With DFT (r2SCAN), we obtain for ScPd₁₄Ga in P4/mmm, #123 a plasma frequency of 4.10 eV, a rms Fermi velocity of 3.29 ×10⁵ m/s, a resistivity times mean free path of 11.3 ×10⁻¹⁶ Ω m², a lowest plasma frequency of 3.69 eV, a highest plasma frequency of 4.29 eV and a resistivity times mean free path along best axis of 10.6 ×10⁻¹⁶ Ω m².
Calculations on SrPt₂Ge₂ in P4/nmm, #129 with DFT (r2SCAN) yield a plasma frequency of 4.90 eV, a rms Fermi velocity of 6.59 ×10⁵ m/s, a resistivity times mean free path of 13.8 ×10⁻¹⁶ Ω m², a lowest plasma frequency of 2.83 eV, a highest plasma frequency of 5.66 eV and a resistivity times mean free path along best axis of 10.1 ×10⁻¹⁶ Ω m².
Calculations on YMnPt₆ in P4/mmm, #123 with DFT (r2SCAN) yield a plasma frequency of 4.80 eV, a rms Fermi velocity of 4.15 ×10⁵ m/s, a resistivity times mean free path of 10.1 ×10⁻¹⁶ Ω m², a lowest plasma frequency of 4.26 eV, a highest plasma frequency of 5.05 eV and a resistivity times mean free path along best axis of 9.43 ×10⁻¹⁶ Ω m².
With DFT (r2SCAN), we obtain for Fe6NiPt5 in Immm a plasma frequency of 5.96 eV, a rms Fermi velocity of 5.39 ×10⁵ m/s, a resistivity times mean free path of 9.27 ×10⁻¹⁶ Ω m², a lowest plasma frequency of 5.88 eV, a highest plasma frequency of 6.03 eV and a resistivity times mean free path along best axis of 8.68 ×10⁻¹⁶ Ω m².
With DFT (r2SCAN), we obtain for Ti₂CoRh in Fm-3m, #225 a plasma frequency of 4.22 eV, a rms Fermi velocity of 3.87 ×10⁵ m/s, a resistivity times mean free path of 11.1 ×10⁻¹⁶ Ω m² and a spin polarisation of current of 37 %.
Calculations on Sc₃RuPt₂ in P4/mmm, #123 with DFT (r2SCAN) yield a plasma frequency of 4.88 eV, a rms Fermi velocity of 6.94 ×10⁵ m/s, a resistivity times mean free path of 15.2 ×10⁻¹⁶ Ω m², a lowest plasma frequency of 3.83 eV, a highest plasma frequency of 5.32 eV and a resistivity times mean free path along best axis of 12.8 ×10⁻¹⁶ Ω m².
With DFT (r2SCAN), we obtain for Y₄Mg₃Pd in P4/mmm, #123 a plasma frequency of 3.01 eV, a rms Fermi velocity of 3.47 ×10⁵ m/s, a resistivity times mean free path of 20.4 ×10⁻¹⁶ Ω m², a lowest plasma frequency of 2.84 eV, a highest plasma frequency of 3.09 eV and a resistivity times mean free path along best axis of 19.8 ×10⁻¹⁶ Ω m².
Calculations on Sc₂RhIr in Fm-3m, #225 with DFT (r2SCAN) yield a plasma frequency of 3.71 eV, a rms Fermi velocity of 5.66 ×10⁵ m/s and a resistivity times mean free path of 21.9 ×10⁻¹⁶ Ω m².
Calculations on FeNiRhGa in F-43m, #216 with DFT (r2SCAN) yield a plasma frequency of 5.67 eV, a rms Fermi velocity of 4.00 ×10⁵ m/s, a resistivity times mean free path of 8.78 ×10⁻¹⁶ Ω m² and a spin polarisation of current of 76 %.
With r²SCAN+rVV10, we obtain for La4PCl5 in C2/m a plasma frequency of 2.05 eV, a rms Fermi velocity of 3.50 ×10⁵ m/s, a resistivity times mean free path of 49.1 ×10⁻¹⁶ Ω m², a lowest plasma frequency of 0.69 eV, a highest plasma frequency of 3.36 eV and a resistivity times mean free path along best axis of 19.6 ×10⁻¹⁶ Ω m².
With DFT (r2SCAN), we obtain for Y₃AuGa₃Ge₂ in P-62m, #189 a plasma frequency of 3.61 eV, a rms Fermi velocity of 4.66 ×10⁵ m/s, a resistivity times mean free path of 19.0 ×10⁻¹⁶ Ω m², a lowest plasma frequency of 3.17 eV, a highest plasma frequency of 3.82 eV and a resistivity times mean free path along best axis of 17.6 ×10⁻¹⁶ Ω m².
With DFT (r2SCAN), we obtain for Pd4Cu3Au2 in C2/m a plasma frequency of 4.96 eV, a rms Fermi velocity of 4.99 ×10⁵ m/s, a resistivity times mean free path of 12.4 ×10⁻¹⁶ Ω m², a lowest plasma frequency of 4.64 eV, a highest plasma frequency of 5.42 eV and a resistivity times mean free path along best axis of 11.2 ×10⁻¹⁶ Ω m².
Calculations on CaScMgIn in F-43m, #216 with DFT (r2SCAN) yield a plasma frequency of 2.76 eV, a rms Fermi velocity of 3.72 ×10⁵ m/s and a resistivity times mean free path of 25.7 ×10⁻¹⁶ Ω m².
Calculations on HoMn₂ in Fd-3m, #227 with DFT (r2SCAN) yield a plasma frequency of 1.29 eV, a rms Fermi velocity of 1.54 ×10⁵ m/s and a resistivity times mean free path of 48.7 ×10⁻¹⁶ Ω m².
Calculations on Ba₃Rh₈B₆ in Fmmm, #69 with DFT (r2SCAN) yield a plasma frequency of 2.85 eV, a rms Fermi velocity of 4.16 ×10⁵ m/s, a resistivity times mean free path of 26.7 ×10⁻¹⁶ Ω m², a lowest plasma frequency of 2.58 eV, a highest plasma frequency of 3.11 eV and a resistivity times mean free path along best axis of 23.8 ×10⁻¹⁶ Ω m².
With DFT (r2SCAN), we obtain for V6Ga2Al in P-1 a plasma frequency of 2.93 eV, a rms Fermi velocity of 2.46 ×10⁵ m/s, a resistivity times mean free path of 15.4 ×10⁻¹⁶ Ω m², a lowest plasma frequency of 2.43 eV, a highest plasma frequency of 3.44 eV and a resistivity times mean free path along best axis of 12.5 ×10⁻¹⁶ Ω m².
With DFT (r2SCAN), we obtain for Ba2AgAl3 in Cm a plasma frequency of 3.06 eV, a rms Fermi velocity of 4.20 ×10⁵ m/s, a resistivity times mean free path of 25.0 ×10⁻¹⁶ Ω m², a lowest plasma frequency of 1.85 eV, a highest plasma frequency of 3.67 eV and a resistivity times mean free path along best axis of 17.1 ×10⁻¹⁶ Ω m².
Calculations on TiNi₄Cu in F-43m, #216 with DFT (r2SCAN) yield a plasma frequency of 3.87 eV, a rms Fermi velocity of 3.38 ×10⁵ m/s and a resistivity times mean free path of 11.4 ×10⁻¹⁶ Ω m².
Calculations on Zr₃Ti₂Ge₃ in P6₃/mcm, #193 with DFT (r2SCAN) yield a plasma frequency of 2.54 eV, a rms Fermi velocity of 3.19 ×10⁵ m/s, a resistivity times mean free path of 25.3 ×10⁻¹⁶ Ω m², a lowest plasma frequency of 2.32 eV, a highest plasma frequency of 2.94 eV and a resistivity times mean free path along best axis of 18.4 ×10⁻¹⁶ Ω m².
Calculations on Ta₄Cu₂N in Fd-3m, #227 with DFT (r2SCAN) yield a plasma frequency of 2.57 eV, a rms Fermi velocity of 2.71 ×10⁵ m/s and a resistivity times mean free path of 20.9 ×10⁻¹⁶ Ω m².
Calculations on InTa₄S₈ in P6₃/mmc, #194 with DFT (r2SCAN) yield a plasma frequency of 2.12 eV, a rms Fermi velocity of 3.34 ×10⁵ m/s, a resistivity times mean free path of 37.3 ×10⁻¹⁶ Ω m², a lowest plasma frequency of 0.26 eV, a highest plasma frequency of 2.59 eV and a resistivity times mean free path along best axis of 25.0 ×10⁻¹⁶ Ω m².
Calculations on Sr₃Cu₄Zn₂ in C2/m, #12 with DFT (r2SCAN) yield a plasma frequency of 3.93 eV, a rms Fermi velocity of 4.86 ×10⁵ m/s, a resistivity times mean free path of 17.0 ×10⁻¹⁶ Ω m², a lowest plasma frequency of 2.50 eV, a highest plasma frequency of 4.70 eV and a resistivity times mean free path along best axis of 12.8 ×10⁻¹⁶ Ω m².
Calculations on Cu3Bi in Pm-3m with DFT (r2SCAN) yield a plasma frequency of 7.90 eV, a rms Fermi velocity of 11.7 ×10⁵ m/s and a resistivity times mean free path of 9.33 ×10⁻¹⁶ Ω m².
Calculations on CoBiAs in P2₁/c, #14 with DFT (r2SCAN) yield a plasma frequency of 1.42 eV, a rms Fermi velocity of 3.79 ×10⁵ m/s, a resistivity times mean free path of 96.8 ×10⁻¹⁶ Ω m², a lowest plasma frequency of 0.81 eV, a highest plasma frequency of 1.72 eV and a resistivity times mean free path along best axis of 74.0 ×10⁻¹⁶ Ω m².
With DFT (r2SCAN), we obtain for YPd4Sn3 in Pm a plasma frequency of 4.24 eV, a rms Fermi velocity of 5.93 ×10⁵ m/s, a resistivity times mean free path of 17.1 ×10⁻¹⁶ Ω m², a lowest plasma frequency of 3.63 eV, a highest plasma frequency of 4.94 eV and a resistivity times mean free path along best axis of 13.2 ×10⁻¹⁶ Ω m².
Calculations on ordered Mg₀.₅Zn₂.₅Au in Immm, #71 with DFT (r2SCAN) yield a plasma frequency of 7.26 eV, a rms Fermi velocity of 11.2 ×10⁵ m/s, a resistivity times mean free path of 11.0 ×10⁻¹⁶ Ω m², a lowest plasma frequency of 7.06 eV, a highest plasma frequency of 7.55 eV and a resistivity times mean free path along best axis of 10.2 ×10⁻¹⁶ Ω m².
Calculations on ScZr2Zn9 in R-3m with DFT (r2SCAN) yield a plasma frequency of 3.88 eV, a rms Fermi velocity of 4.70 ×10⁵ m/s, a resistivity times mean free path of 16.6 ×10⁻¹⁶ Ω m², a lowest plasma frequency of 3.83 eV, a highest plasma frequency of 3.90 eV and a resistivity times mean free path along best axis of 16.2 ×10⁻¹⁶ Ω m².
With DFT (r2SCAN), we obtain for Sc2HfRu2 in Cmmm a plasma frequency of 3.94 eV, a rms Fermi velocity of 5.41 ×10⁵ m/s, a resistivity times mean free path of 18.1 ×10⁻¹⁶ Ω m², a lowest plasma frequency of 3.33 eV, a highest plasma frequency of 4.71 eV and a resistivity times mean free path along best axis of 12.5 ×10⁻¹⁶ Ω m².
Calculations on Mg₄Rh₃Ag in R-3m, #166 with DFT (r2SCAN) yield a plasma frequency of 5.08 eV, a rms Fermi velocity of 6.16 ×10⁵ m/s, a resistivity times mean free path of 13.7 ×10⁻¹⁶ Ω m², a lowest plasma frequency of 4.94 eV, a highest plasma frequency of 5.14 eV and a resistivity times mean free path along best axis of 13.6 ×10⁻¹⁶ Ω m².
Calculations on Sr₃Ni₄Sb₄ in I-43m, #217 with DFT (r2SCAN) yield a plasma frequency of 2.61 eV, a rms Fermi velocity of 3.14 ×10⁵ m/s and a resistivity times mean free path of 24.6 ×10⁻¹⁶ Ω m².
Calculations on BaLa2YRu in P4/mmm with DFT (r2SCAN) yield a plasma frequency of 2.77 eV, a rms Fermi velocity of 3.26 ×10⁵ m/s, a resistivity times mean free path of 22.7 ×10⁻¹⁶ Ω m², a lowest plasma frequency of 2.76 eV, a highest plasma frequency of 2.78 eV and a resistivity times mean free path along best axis of 21.4 ×10⁻¹⁶ Ω m².
Calculations on Mn2AsTe2 in R-3m with r²SCAN+rVV10 yield a plasma frequency of 4.11 eV, a rms Fermi velocity of 6.19 ×10⁵ m/s, a resistivity times mean free path of 19.2 ×10⁻¹⁶ Ω m², a lowest plasma frequency of 3.26 eV, a highest plasma frequency of 4.47 eV and a resistivity times mean free path along best axis of 16.8 ×10⁻¹⁶ Ω m².